DFT results

DFT (PBEsol) predicts that Li3Pd2Pt in No. 164 has a smallest principal value of the phonon-limited resistivity tensor at room temperature of 3.12 micro-ohm cm, a maximum-to-minimum directional resistivity ratio of 3.80, a phonon-limited electrical resistivity at 77 K from the Ziman formula of 0.65 micro-ohm cm, a temperature coefficient of the phonon-limited resistivity at room temperature of 0.367 % per K, a Drude scattering time τ at room temperature of 29.7 fs and a PBEsol plasma energy of 6.31 eV.
DFT (PBEsol) gives LiPdBi in F-43m a smallest principal value of the phonon-limited resistivity tensor at room temperature of 13.57 micro-ohm cm, a maximum-to-minimum directional resistivity ratio of 1.00, a phonon-limited electrical resistivity at 77 K from the Ziman formula of 2.82 micro-ohm cm, a temperature coefficient of the phonon-limited resistivity at room temperature of 0.35 % per K, a Drude scattering time τ at room temperature of 8.1 fs and a PBEsol plasma energy of 6.67 eV.
DFT (r2SCAN) gives Sc2RuAg3 in No. 123 a smallest principal value of the phonon-limited resistivity tensor at room temperature of 6.65 micro-ohm cm, a maximum-to-minimum directional resistivity ratio of 2.36, an electrical resistivity due to phonon scattering at 77 K, calculated with Ziman's formula and the r2SCAN functional of 2.01 micro-ohm cm, a temperature coefficient of the phonon-limited resistivity at room temperature in r2SCAN of 0.35 % per K, a r2SCAN Drude scattering time τ at room temperature of 18.4 fs and a r2SCAN plasma frequency of 4.96 eV.
DFT (r2SCAN) predicts that NiPtInSb in No. 156 has a smallest principal value of the phonon-limited resistivity tensor at room temperature of 8.20 micro-ohm cm.
DFT (PBEsol) gives Zr6CoSb2 in No. 189 a smallest principal value of the phonon-limited resistivity tensor at room temperature of 24.20 micro-ohm cm, a maximum-to-minimum directional resistivity ratio of 4.25, a phonon-limited electrical resistivity at 77 K from the Ziman formula of 8.16 micro-ohm cm, a temperature coefficient of the phonon-limited resistivity at room temperature of 0.36 % per K, a Drude scattering time τ at room temperature of 9.6 fs and a PBEsol plasma energy of 3.21 eV.
DFT (PBEsol) predicts that RbZn2Sb2 in I4/mmm has a smallest principal value of the phonon-limited resistivity tensor at room temperature of 25.05 micro-ohm cm, a maximum-to-minimum directional resistivity ratio of 64.37, a phonon-limited electrical resistivity at 77 K from the Ziman formula of 8.67 micro-ohm cm, a temperature coefficient of the phonon-limited resistivity at room temperature of 0.34 % per K, a Drude scattering time τ at room temperature of 7.7 fs and a PBEsol plasma energy of 4.13 eV.
DFT (PBEsol) predicts that Sr3CaPt2 in No. 115 has a smallest principal value of the phonon-limited resistivity tensor at room temperature of 15.55 micro-ohm cm, a maximum-to-minimum directional resistivity ratio of 1.33, a phonon-limited electrical resistivity at 77 K from the Ziman formula of 4.15 micro-ohm cm, a temperature coefficient of the phonon-limited resistivity at room temperature of 0.34 % per K, a Drude scattering time τ at room temperature of 81.2 fs and a PBEsol plasma energy of 1.80 eV.
DFT (PBEsol) predicts that PtAlO2 in No. 166 has a smallest principal value of the phonon-limited resistivity tensor at room temperature of 3.06 micro-ohm cm, a maximum-to-minimum directional resistivity ratio of 138.30, a phonon-limited electrical resistivity at 77 K from the Ziman formula of 0.79 micro-ohm cm, a temperature coefficient of the phonon-limited resistivity at room temperature of 0.36 % per K, a Drude scattering time τ at room temperature of 46.3 fs and a PBEsol plasma energy of 4.81 eV.
DFT (PBEsol) predicts that Ti2ReB2 in No. 127 has a smallest principal value of the phonon-limited resistivity tensor at room temperature of 5.43 micro-ohm cm, a maximum-to-minimum directional resistivity ratio of 3.11, a phonon-limited electrical resistivity at 77 K from the Ziman formula of 0.50 micro-ohm cm, a temperature coefficient of the phonon-limited resistivity at room temperature of 0.468 % per K, a Drude scattering time τ at room temperature of 31.0 fs and a PBEsol plasma energy of 3.99 eV.
DFT (r2SCAN) predicts that Li3Pt3H4 in No. 47 has a smallest principal value of the phonon-limited resistivity tensor at room temperature of 1.79 micro-ohm cm, a maximum-to-minimum directional resistivity ratio of 5.36, an electrical resistivity due to phonon scattering at 77 K, calculated with Ziman's formula and the r2SCAN functional of 0.36 micro-ohm cm, a temperature coefficient of the phonon-limited resistivity at room temperature in r2SCAN of 0.53 % per K, a r2SCAN Drude scattering time τ at room temperature of 24.6 fs and a r2SCAN plasma frequency of 7.69 eV.
DFT (r2SCAN) gives YCu2In in No. 194 a smallest principal value of the phonon-limited resistivity tensor at room temperature of 23.12 micro-ohm cm, a maximum-to-minimum directional resistivity ratio of 1.35, an electrical resistivity due to phonon scattering at 77 K, calculated with Ziman's formula and the r2SCAN functional of 4.83 micro-ohm cm, a temperature coefficient of the phonon-limited resistivity at room temperature in r2SCAN of 0.349 % per K, a r2SCAN Drude scattering time τ at room temperature of 8.8 fs and a r2SCAN plasma frequency of 4.68 eV.
DFT (r2SCAN) predicts that Th2AsS in No. 166 has a smallest principal value of the phonon-limited resistivity tensor at room temperature of 19.83 micro-ohm cm, a maximum-to-minimum directional resistivity ratio of 1.10, an electrical resistivity due to phonon scattering at 77 K, calculated with Ziman's formula and the r2SCAN functional of 4.01 micro-ohm cm, a temperature coefficient of the phonon-limited resistivity at room temperature in r2SCAN of 0.35 % per K, a r2SCAN Drude scattering time τ at room temperature of 10.3 fs and a r2SCAN plasma frequency of 4.81 eV.
DFT (r2SCAN) predicts that CaPd2Si2 in No. 139 has a smallest principal value of the phonon-limited resistivity tensor at room temperature of 15.09 micro-ohm cm, a maximum-to-minimum directional resistivity ratio of 1.35, an electrical resistivity due to phonon scattering at 77 K, calculated with Ziman's formula and the r2SCAN functional of 2.82 micro-ohm cm, a temperature coefficient of the phonon-limited resistivity at room temperature in r2SCAN of 0.373 % per K, a r2SCAN Drude scattering time τ at room temperature of 9.4 fs and a r2SCAN plasma frequency of 5.33 eV.
DFT (PBEsol) predicts that YbAl2Ge2 in No. 164 has a smallest principal value of the phonon-limited resistivity tensor at room temperature of 12.63 micro-ohm cm, a maximum-to-minimum directional resistivity ratio of 2.05, a phonon-limited electrical resistivity at 77 K from the Ziman formula of 2.29 micro-ohm cm, a temperature coefficient of the phonon-limited resistivity at room temperature of 0.37 % per K, a Drude scattering time τ at room temperature of 31.0 fs and a PBEsol plasma energy of 3.22 eV.
DFT (PBEsol) predicts that LiPt2In in No. 123 has a smallest principal value of the phonon-limited resistivity tensor at room temperature of 3.56 micro-ohm cm, a maximum-to-minimum directional resistivity ratio of 1.52, a phonon-limited electrical resistivity at 77 K from the Ziman formula of 0.88 micro-ohm cm, a temperature coefficient of the phonon-limited resistivity at room temperature of 0.35 % per K, a Drude scattering time τ at room temperature of 21.2 fs and a PBEsol plasma energy of 7.06 eV.
DFT (PBEsol) predicts that NaSr2Cu2I2 in No. 187 has a smallest principal value of the phonon-limited resistivity tensor at room temperature of 19.46 micro-ohm cm, a maximum-to-minimum directional resistivity ratio of 20.60 and an electrical resistivity of a square nanowire 8 nm wide at room temperature of 36.1 micro-ohm cm.
DFT (PBEsol) predicts that HfZr3Sb2 in No. 115 has a smallest principal value of the phonon-limited resistivity tensor at room temperature of 23.00 micro-ohm cm, a maximum-to-minimum directional resistivity ratio of 3.48, a phonon-limited electrical resistivity at 77 K from the Ziman formula of 5.52 micro-ohm cm, a temperature coefficient of the phonon-limited resistivity at room temperature of 0.353 % per K, a Drude scattering time τ at room temperature of 11.7 fs and a PBEsol plasma energy of 3.72 eV.
DFT (PBEsol) gives Ru5B7 in No. 187 a smallest principal value of the phonon-limited resistivity tensor at room temperature of 4.91 micro-ohm cm, a maximum-to-minimum directional resistivity ratio of 2.17, a phonon-limited electrical resistivity at 77 K from the Ziman formula of 0.41 micro-ohm cm, a temperature coefficient of the phonon-limited resistivity at room temperature of 0.457 % per K, a Drude scattering time τ at room temperature of 33.7 fs and a PBEsol plasma energy of 4.93 eV.
DFT (PBEsol) gives CaZn5 in P6/mmm a smallest principal value of the phonon-limited resistivity tensor at room temperature of 9.46 micro-ohm cm, a maximum-to-minimum directional resistivity ratio of 1.47 and an electrical resistivity of a square nanowire 8 nm wide at room temperature of 17.4 micro-ohm cm.
DFT (PBEsol) gives LaRh2Si2 in No. 139 a smallest principal value of the phonon-limited resistivity tensor at room temperature of 18.10 micro-ohm cm, a maximum-to-minimum directional resistivity ratio of 2.03, a phonon-limited electrical resistivity at 77 K from the Ziman formula of 3.57 micro-ohm cm, a temperature coefficient of the phonon-limited resistivity at room temperature of 0.38 % per K, a Drude scattering time τ at room temperature of 11.1 fs and a PBEsol plasma energy of 4.02 eV.
DFT (r2SCAN) predicts that ThCd3 in No. 194 has a smallest principal value of the phonon-limited resistivity tensor at room temperature of 39.78 micro-ohm cm.
DFT (r2SCAN) predicts that CsRh2Sb2 in No. 139 has a smallest principal value of the phonon-limited resistivity tensor at room temperature of 20.28 micro-ohm cm.
DFT (PBEsol) predicts that ZrZnGa2 in P4/mmm has a smallest principal value of the phonon-limited resistivity tensor at room temperature of 6.98 micro-ohm cm, a maximum-to-minimum directional resistivity ratio of 1.10, a phonon-limited electrical resistivity at 77 K from the Ziman formula of 1.07 micro-ohm cm, a temperature coefficient of the phonon-limited resistivity at room temperature of 0.366 % per K, a Drude scattering time τ at room temperature of 18.3 fs and a PBEsol plasma energy of 6.00 eV.
DFT (PBEsol) predicts that Pt2BeZn in No. 123 has a smallest principal value of the phonon-limited resistivity tensor at room temperature of 3.17 micro-ohm cm, a maximum-to-minimum directional resistivity ratio of 1.35, a phonon-limited electrical resistivity at 77 K from the Ziman formula of 0.64 micro-ohm cm, a temperature coefficient of the phonon-limited resistivity at room temperature of 0.38 % per K, a Drude scattering time τ at room temperature of 22.2 fs and a PBEsol plasma energy of 7.58 eV.
DFT (r2SCAN) predicts that ScPtCd in No. 107 has a smallest principal value of the phonon-limited resistivity tensor at room temperature of 25.51 micro-ohm cm, a maximum-to-minimum directional resistivity ratio of 2.78, an electrical resistivity due to phonon scattering at 77 K, calculated with Ziman's formula and the r2SCAN functional of 7.08 micro-ohm cm, a temperature coefficient of the phonon-limited resistivity at room temperature in r2SCAN of 0.344 % per K, a r2SCAN Drude scattering time τ at room temperature of 9.3 fs and a r2SCAN plasma frequency of 4.02 eV.
DFT (PBEsol) predicts that CrB-type CaSi in Cmcm has a smallest principal value of the phonon-limited resistivity tensor at room temperature of 20.66 micro-ohm cm, a maximum-to-minimum directional resistivity ratio of 2.71 and an electrical resistivity of a square nanowire 8 nm wide at room temperature of 35.4 micro-ohm cm.
DFT (PBEsol) gives Hf2WTc2Os in No. 123 a smallest principal value of the phonon-limited resistivity tensor at room temperature of 5.48 micro-ohm cm, a maximum-to-minimum directional resistivity ratio of 1.28, a phonon-limited electrical resistivity at 77 K from the Ziman formula of 0.84 micro-ohm cm, a temperature coefficient of the phonon-limited resistivity at room temperature of 0.367 % per K, a Drude scattering time τ at room temperature of 36.1 fs and a PBEsol plasma energy of 4.79 eV.
DFT (PBEsol) predicts that YAlSi in No. 194 has a smallest principal value of the phonon-limited resistivity tensor at room temperature of 19.96 micro-ohm cm, a maximum-to-minimum directional resistivity ratio of 1.47, a phonon-limited electrical resistivity at 77 K from the Ziman formula of 2.88 micro-ohm cm, a temperature coefficient of the phonon-limited resistivity at room temperature of 0.39 % per K, a Drude scattering time τ at room temperature of 31.6 fs and a PBEsol plasma energy of 2.63 eV.
DFT (PBEsol) gives CaZn in Pm-3m a smallest principal value of the phonon-limited resistivity tensor at room temperature of 14.85 micro-ohm cm, a maximum-to-minimum directional resistivity ratio of 1.00 and an electrical resistivity of a square nanowire 8 nm wide at room temperature of 22.4 micro-ohm cm.
DFT (PBEsol) predicts that BaCeNi2P2 in No. 164 has a smallest principal value of the phonon-limited resistivity tensor at room temperature of 46.29 micro-ohm cm, a maximum-to-minimum directional resistivity ratio of 1.50, a phonon-limited electrical resistivity at 77 K from the Ziman formula of 7.96 micro-ohm cm, a temperature coefficient of the phonon-limited resistivity at room temperature of 0.37 % per K, a Drude scattering time τ at room temperature of 24.3 fs and a PBEsol plasma energy of 1.97 eV.
DFT (PBEsol) predicts that KRh2P2 in No. 139 has a smallest principal value of the phonon-limited resistivity tensor at room temperature of 13.70 micro-ohm cm, a maximum-to-minimum directional resistivity ratio of 10.73, a phonon-limited electrical resistivity at 77 K from the Ziman formula of 2.40 micro-ohm cm, a temperature coefficient of the phonon-limited resistivity at room temperature of 0.39 % per K, a Drude scattering time τ at room temperature of 20.3 fs and a PBEsol plasma energy of 3.50 eV.
DFT (r2SCAN) predicts that LiIr in No. 194 has a smallest principal value of the phonon-limited resistivity tensor at room temperature of 7.15 micro-ohm cm, a maximum-to-minimum directional resistivity ratio of 513.40, an electrical resistivity due to phonon scattering at 77 K, calculated with Ziman's formula and the r2SCAN functional of 1.87 micro-ohm cm, a temperature coefficient of the phonon-limited resistivity at room temperature in r2SCAN of 0.354 % per K, a r2SCAN Drude scattering time τ at room temperature of 8.7 fs and a r2SCAN plasma frequency of 7.23 eV.